Simulation summary

With RPBE, we obtain for Nb on W's site next to interstitial H in 2H-WSe2 in P63/mmc (2H polytype, at the measured lattice, charge 0, C2v symmetry) a mean H–W distance (defect H to 2 W neighbours) of 1.897 Å.